First-principles data

hexagonal Zn$_3$Au$_2$NiSc$_3$ (P-62m) / DFT-r2SCAN / ρλ figure of merit along the worst transport axis 15.9 ×10⁻¹⁶ Ω m²